Simulation summary

At the binary-encounter-Bethe (BEB) theory on G0W0 levels//ωB97X-D3(BJ) level, gaseous MoCpH2 (name: (cyclopentadienyl)dihydridomolybdenum) (remark: not checked against measurements) shows a total electron-impact ionization cross section at 8 eV of 0.0148 Å², a total electron-impact ionization cross section at 10 eV of 0.615 Å², a total electron-impact ionization cross section at 12 eV of 2.11 Å², a total electron-impact ionization cross section at 15 eV of 4.51 Å², a total electron-impact ionization cross section at 20 eV of 8.59 Å² and a total electron-impact ionization cross section at 30 eV of 14.1 Å². According to DD-PBE0 on r²SCAN geometries, an extra Mo atom in amorphous Al2SiO5 (mean over cells' lowest sites) (remark: not checked against measurements; a learned potential made the glass) has a transition level above valence band (+3/+2) of 3.31 eV. According to RPBE//r²SCAN+rVV10, the reaction NH2(g) + H* → NH3(g) (abstraction by a radical) at a surface Si atom on H-covered 3C-SiC(001)-2×1 (1.52 nm² cell) (remark: r2SCAN+rVV10 missed its lab check on barriers; a higher saddle may lie on the way) has a transition-state energy (relative to the separated reactants) of 0.06 eV and a reverse barrier (from the adsorbed products) of 1.25 eV. According to ωB97M-V/C-PCM//B3LYP-D4, the aqueous cleavage of the Si-N bond of Si(CH3)(NH2)2-NHSiH3 (a cluster model of SiCN) by H3PO4 with H3O⁺ (3 further explicit waters, etchant at 1 mol/L, its parts already together, associative path) (remark: this method missed its lab check; probably overstates the barrier, as another protonated group would leave first; ωB97M-V's Si-N barriers are far below those from measured etch rates) has a Gibbs energy barrier at 25 °C (largest rise from the reactants or any minimum reached first) of 64.8 kJ/mol and a log10 of the Eyring rate per bond in s⁻¹ (25 °C, 1 mol/L of preassociated etchant) of 1.4. At the HSE06 ΔSCF on r²SCAN+rVV10 geometries level, a C atom (bonded to H and 2 C; one of 3 alike) of intact adsorbed pyridine on clean Cu$_2$O(111) (adsorbate coverage of 0.81 per nm²) (remark: its lab check passed, but had no case like this; another termination may be more stable; the surface is metastable, as it has a lower form; includes a rearrangement of the slab; less sure, as electrons probably drifted into a level that the hole pulls down) shows a core-level C 1s binding energy (from the vacuum level of the adsorbate-free surface, calibrated to one measured line) of 290.98 eV. According to optB86b-vdW on r²SCAN geometries, Li impurity in Ta (P4$_2$/mnm) (remark: the same calculation in r2SCAN missed its lab check) has an equilibrium activation energy of diffusion as an interstitial, from its most stable site of 2.26 eV. According to HSE06 on r²SCAN+rVV10 geometries, polar orthorhombic ZrO$_2$ (space group 29) with a cation-site Ti fraction of 12.5% (biaxially strained (0%) (111) film, single Zr$_{28}$Ti$_4$O$_{64}$ SQS, coherent polarization reversal by exchange of the polar and nonpolar spacer layers) (remark: not checked against measurements) has a switching barrier of 26.1 meV per formula unit. At the optB88-vdW//rev-vdW-DF2 level, CHCHCHCHC adsorbed on Si-terminated Mo5Si3(110) (remark: the same calculation in rev-vdW-DF2 missed its lab check) shows a formation energy (against CH4(g) and H2(g)) of 5.41 eV. At the PBE0-D3(BJ)/SMD//B3LYP-D4 with 12 explicit outer waters level, the anation of [Fe(H$_2$O)$_6$]³⁺ by C$_5$H$_{10}$NO$_2$S⁻ in aqueous medium to yield [Fe(C$_5$H$_{11}$NO$_2$S)(OH)(H$_2$O)$_4$]²⁺ and H$_2$O (ligand, in any protonation state: L-methioninate) (remark: the same calculation in ωB97M-V/SMD missed its lab check; the method's mean absolute error on like measurements is 3.3 log units) shows a log10 of the binding constant at 25 °C of 10.3. At the DD-RSH-CAM level, F on Sb's site in Al4Sb3As (P-43m) (an ordered alloy) (remark: a charge may not be stable) shows a lowest stable charge of -2 e. According to RPBE on r²SCAN geometries, Li substituted at the Nb position in non-crystalline Ni$_{60}$Nb$_{40}$ (site average) (remark: not checked against measurements; a learned potential made the glass; only 2 sites gave a value; sites were chosen for an easy hop of the host's atom) has a binding energy to a neighbouring Nb vacancy (positive if they attract) of -0.04 eV and a barrier to hop into a neighbouring Nb vacancy of 0.30 eV. According to r²SCAN+rVV10, the band of the bend of OH bonded to Si (mixed with the rock of CH3 bonded to Si; the lower in wavenumber of 2 such; one mode per cell) at the reacting site after the step O-H* + SiMe3(NMe2) → O-SiMe3* + HNMe2 on α-quartz SiO$_2$(0001) with a geminal silanol density of 9.7 nm⁻² (computational cell 1.4 nm² in area) (remark: such values missed their lab check in r2SCAN+rVV10; the product may have lower forms) has a harmonic wavenumber of 849 cm-1. At the r²SCAN+rVV10 level, Hf-site co-substituted SrHfO$_3$ perovskite (1 Mg + 1 W, 8-f.u. cell) (lowest in energy of the arrangements tried, relaxed to σ$_{ij}$ = 0, P$\bar{1}$ space group) (remark: not checked against measurements) shows a mean bond length of Sr of 2.698 Å, a shortest bond of Sr of 2.487 Å, an effective coordination number of Sr of 8.6, a largest displacement of Sr from its ideal site of 0.22 Å, a mean bond length of Hf of 2.072 Å and a shortest bond of Hf of 2.042 Å. According to HSE06 on r²SCAN geometries, an O atom (neighbours Ga at 1.84 Å (which has 4 O), Ga at 1.85 Å (4 O), Ga at 1.92 Å (5 O); 3.8 Å from the defect) at interstitial H (charge -1; as H on metal; nearest metals Ga at 1.6 Å, Ga at 2.6 Å, Ga at 2.7 Å, Ga at 2.8 Å and Zn at 2.9 Å) in amorphous gallium-zinc oxide (5:1 Ga:Zn) (remark: such values missed their lab check; a learned potential made the glass; usually not the lowest form at this charge) has a quadrupole coupling C_Q of ¹⁷O of 6.44 MHz and a field-gradient asymmetry η of 0.51. According to ωB97X-D3(BJ), the transition state for gas-phase ligand exchange between MoBr$_4$ and SiH$_2$Cl$_2$ to give MoHBr$_3$ and SiHBrCl$_2$ (triplet pathway) has a Si-Br distance (forming bond) of 2.51 Å and a Si-Br Mayer bond order (forming bond) of 0.59. At the PBE0-D3(BJ)//ωB97X-D3(BJ) level, the reactant complex of the gas-phase abstraction Pt(CH3)2(cod) + NH2 → Pt(CH2)(CH3)(cod) + NH3 (doublet; cod: 1,5-cyclooctadiene) (remark: not checked against measurements) shows an enthalpy at 298 K relative to the separated reactants of -33.9 kJ/mol. According to optB88-vdW//rev-vdW-DF2, the reaction Si2Cl6* → 2 SiCl3* on Si-terminated NbSi2(10-12) precovered with 5.2 Br per nm² (1.53 nm² cell) (remark: the same calculation in rev-vdW-DF2 missed its lab check on clean surfaces' barriers; the barrier may be too low, as DFT didn't follow the whole path) has an energy of the transition state relative to the gas-phase reactant of 0.81 eV. At the RPBE//rev-vdW-DF2 level, the reaction AlH2(N(CH3)3)* → AlH(N(CH3)3)* + H* on Al/Cu-terminated η2-CuAl(001) (axes b < c < a) (remark: this method puts whole depositions too far uphill) shows a reaction energy (each species adsorbed separately) of 0.11 eV. According to PBE0-D3(BJ)//ωB97X-D3(BJ), the gas-phase dissociative ionization e⁻ + Cu(nacnac)(NCMe) → Cu(NCMe) + nacnac⁺ (rearranged) + 2 e⁻ (NCMe: acetonitrile, nacnac: N,N'-dimethyl-2,4-pentanediiminato) (remark: not checked against measurements) has a thermochemical threshold energy at 0 K of 8.32 eV. At the r²SCAN+rVV10 level, O$_2$ on O-precovered Pt(111) (quarter monolayer, fcc hollows, 2×2 periodicity) (associative (non-dissociative) adsorption at 0.94 nm⁻²) shows a deformation energy of the surface of 0.05 eV, a deformation energy of the adsorbate of 0.05 eV, an interaction energy of the deformed adsorbate and surface of -0.49 eV, a nonlocal dispersion term of the adsorption energy of -0.19 eV, a zero-point energy change on adsorption of 0.03 eV and a highest harmonic wavenumber of the adsorbate of 1313 cm-1. According to r²SCAN-D4/SMD//B3LYP-D4, Si–Si oxidation by HO$_2$⁻(aq) in silicon modeled as the Si(SiH$_3$)(OH)$_2$-SiH$_3$ cluster (multistep oxidation, 1 extra explicit water, 1 M etchant) (remark: this method missed its lab check; no saddle was found, so a constrained structure stands in for it; with so few waters the separated reactants lie too high, so the etchant seems too reactive) has a Gibbs energy of the first transition state relative to the separated reactants (Si-O forms, 25 °C) of 8.0 kJ/mol. According to rev-vdW-DF2, an interstitial N impurity in the subsurface of Mo(321) (stepped) (nitrogen overlayer of 5.4 atoms/nm² (3 per cell), most loosely bound atom at its most stable interstitial site within a depth of 2.15 Å, others left adsorbed) (remark: this method missed its lab check on pure metals) has an energy relative to N on the surface of 1.11 eV. According to TASK, an O vacancy defect near the interface of an amorphous SiO$_2$ film with a β-Ga$_2$O$_3$($\bar{2}$01) substrate (0.9 Å into the β-Ga$_2$O$_3$ layer from interface 2, site with 3 gallium neighbours) (remark: one site in one model; a metastable level in HSE06; not converged with the cell's size; the same calculation in HSE06 missed its lab check) has a transition level above valence band of β-Ga2O3 (+2/+1) of 2.15 eV. According to spin-polarized r²SCAN+rVV10 on geometries relaxed without spin, a shorted capacitor of tetragonal (P4mm) PbTiO3 (001) on SrO-ended SrRuO3(001) and under Au(001) (17 cation planes thick, ending in TiO2, cubic perovskite SrRuO3 and fcc Au strained to fit the film, abrupt single-domain model, polarized away from the top interface, reached by spontaneous reversal from the opposite polarity) (remark: the same calculation in HSE06 missed its lab check; the top electrode is strained by up to 5.7%; sensitive to the k-mesh; carriers spilled into the film in r2SCAN+rVV10, so barriers and fields reflect a pinned band edge, not the interface) has an electron barrier (interface that the polarization points away from) of 0.94 eV, an electron barrier (interface that the polarization points toward) of -0.30 eV, a hole barrier (interface that the polarization points away from) of 1.03 eV and a hole barrier (interface that the polarization points toward) of 2.26 eV. At the r²SCAN+rVV10//rev-vdW-DF2 level, Ru(PF$_3$)$_4$ adsorbed on the Al/Ru-terminated RuAl(110) surface (remark: the same calculation in rev-vdW-DF2 missed its lab check; some starts fell apart, so it may be short-lived; the slab's lower magnetic state isn't used) shows a formation energy (against Ru(s), HF(g), PH3(g) and H2(g)) of -11.67 eV. According to r²SCAN+rVV10, the reaction PCl3(g) → PCl2* + Cl* (dissociative adsorption) at the two atoms of one dimer (bare Ge and bare Ge) on H/Ge(001)-(2×1), H-covered everywhere but the reaction site (slab model with a 2.56 nm² lateral cell) (remark: this method missed its lab check on barriers; a higher saddle may lie on the way) has an activation barrier (from the adsorbed state) of 0.63 eV, a transition-state energy (relative to the separated reactants) of -0.28 eV, a reverse barrier of 2.08 eV and an overall barrier (largest rise from any state to a later one) of 0.63 eV. According to HSE06-D3//r²SCAN+rVV10, InMe3 adsorbed on β-Si3N4(10-10) with 4.5 NH2 and 4.5 NH per nm² (associative (non-dissociative) adsorption at 0.76 nm⁻²) (remark: not checked against measurements) has an adsorption energy (negative if bound) of -1.35 eV. According to HSE06 on r²SCAN geometries, an In atom (bonded to 5 O; 3.25 Å from the defect) at interstitial H (charge -1; as a hydroxyl; nearest metals In at 2.5 Å, In at 2.6 Å, In at 2.6 Å, In at 2.7 Å and In at 3.0 Å) in amorphous In$_2$O$_3$ (remark: such values missed their lab check, which had only other elements; a learned potential made the glass; it may ionize in a larger cell; metals trap two of the electrons, and in HSE06 such forms are almost never as stable as charge +1; includes a lasting rearrangement of the glass) has a quadrupole coupling C_Q of ¹¹⁵In of 258 MHz. According to DD-r²SCAN, a defect pair of a N-on-O substitution and the H interstitial in InGaZnO$_4$ (P2/m) (cation-ordered structure, O site coordinated by 2 Ga + 2 Zn, average distance 2.03 Å, total magnetic moment 1 μB for q = +3 and 0 μB for q = +2, metastable configuration for q = +2) (remark: one charge is never the lowest (negative U); the pair isn't bound at some charges) has a mass-weighted displacement ΔQ between the charge states (+3/+2) of 4.00 amu^½ Å and a largest displacement of an atom between the charge states (+3/+2) of 0.31 Å. At the DD-PBE0 on HSE06 geometries level, a defect pair of a F-on-O substitution and a Ti-on-Zr substitution in monoclinic ZrO$_2$ (P2$_1$/c) (charge 0, spin 1/2, on the O site with 3 Zr at a mean 2.09 Å, about C1 symmetry, nucleus: O with 3 Zr at 2.15 to 2.27 Å and 1 Ti at 2.16 Å, 2.16 Å from the atom with the most spin) shows an isotropic ¹⁷O hyperfine coupling a of 2.20 MHz, an axial ¹⁷O hyperfine coupling b (A∥ = a + 2b) of -1.59 MHz, a quadrupole coupling eQVzz/h of ¹⁷O of -0.85 MHz and a net spin on the atom (in its Voronoi cell) of 0.009 electrons. At the r²SCAN on HSE06 geometries level, a defect pair of a Nb-on-Hf substitution and an Y-on-Hf substitution in monoclinic HfO$_2$ (charge +1, spin 1/2, about C1 symmetry, nucleus: O with 3 Hf at 2.03 to 2.16 Å, 2.74 Å from the atom with the most spin) shows a quadrupole coupling eQVzz/h of ¹⁷O of -1.44 MHz and a net spin on the atom (in its Voronoi cell) of 0.082 electrons. At the r²SCAN+rVV10 level, a single Na adatom on W(100) (remark: the slab's magnetism may be an artefact) shows a distance to the nearest W atom (at the easiest hop's saddle) of 3.21 Å, a height above the clean surface's outermost atom (at the easiest hop's saddle) of 2.66 Å, a Bader charge (at the easiest hop's saddle) of 0.79 e and a magnitude of its Hirshfeld spin moment (at the easiest hop's saddle) of 0.01 μB.